When Al1 As4 B1 Ga2(010) (Cm, #8) (9.6 Å film) is calculated with HSE06, the average nearest-neighbor distance is 2.251 angstrom, the z_max − z_min of the slab's atomic positions is 8.493 angstrom and the minimum atomic pair distance r_min is 2.046 angstrom.
When Br3 Cl3 K2 S1 (Fmm2, #42) is calculated with r2SCAN, the volume per atom is 28.2 Å³/atom.
We ran PBEsol on Mo1 Ta2 W1 (P4mm, #99) and found that its calculated E_gap is 0.00 eV.
We ran PBEsol on Fe2 Mg1 (P6_3/mmc, #194) and found that its bulk elastic modulus is 51 GPa.
When Ba1 O3(010) (Aea2, #41) (7.1 Å film) is calculated with HSE06, the surface energy is 0.38 J/m2.
We ran PET-MAD-S 1.6 (machine-learned potential) on Al4 Ba1 Pt4 (I4/m, #87) and found that its Hill-averaged shear modulus G_H is 42.75 GPa, its Young's modulus (Voigt–Reuss–Hill average) is 113.6 GPa, its single-crystal elastic constant C11 is 144.6 GPa, its single-crystal elastic constant C12 is 98.69 GPa, its single-crystal elastic constant C13 is 66.56 GPa and its single-crystal elastic constant C33 is 254.4 GPa.
We ran HSE06 on Ga2 In2 Ir1 Sr1 (Pmma, #51) and found that its calculated E_gap is 0.00 eV.
When Ag1 Pt5 Zn6(010) (Cmmm, #65) (12.0 Å film) is calculated with WC (remark: doubtful: it includes the strain energy of another functional's geometry), the surface energy is 2.03 J/m2.
When Sc8 Y1 (I4/mmm, #139) is calculated with WC, the mean density of states in a window of roughly ±0.2 eV centred on E_F is 1.969 states/eV per atom.
When Pd5 Sn2(010) (Ibam, #72) (12.5 Å film) is calculated with HISS, the calculated E_gap is 0.00 eV.
When a neutral O vacancy (VO) in actinium oxychloride (AcOCl) (P4/nmm, #129) (24-atom cell, from the pure elements) is calculated with HSE06 (remark: doubtful: it includes the strain energy of another functional's geometry), the formation energy E_f is 6.77 eV.
When a neutral Li-on-La antisite in LiLaC2O6 (C2/c) (40-atom cell) is calculated with HSE06, the calculated largest gap near E_F is 5.764 eV, the calculated E_LUMO − E_HOMO is 0.397 eV, the total spin magnetic moment of the cell is 2 Bohr magnetons and the largest local magnetic moment (spin contribution) is 0.287 Bohr magnetons.
When Pb at the In position (PbIn) in Ag1 In1 Mg2 Te4 (I-42m, #121) (1 in 5) is calculated with LDA (remark: doubtful: the moment doesn't fit the electron count, so bands are partly filled on this k-mesh), the calculated largest gap near E_F is 0.530 eV and the calculated E_LUMO − E_HOMO is 0.000 eV.
We ran PET-MAD-S 1.6+D3(BJ) (machine-learned potential) on a neutral Ti-on-Pt antisite (TiPt) in Pt1 S4 Ti1 (P-3m1, #164) (36-atom cell, from the pure elements) and found that its formation energy E_f is -2.42 eV.
We ran HSE06 on a neutral Li interstitial in TaNbW2S8 (P3m1) (36-atom cell) and found that its mean density of states in a window of roughly ±0.4 eV centred on E_F is 0.356 states/eV per atom.
When Ce1 Sb1 Te1(100) (P4/nmm, #129) (8.6 Å film) is calculated with PBEsol+SOC, the mean density of states in a window of roughly ±0.2 eV centred on E_F is 2.890 states/eV per atom, the largest local magnetic moment (spin contribution) is 0.700 Bohr magnetons and the maximum absolute m_orb over all atomic sites is 0.990 Bohr magnetons.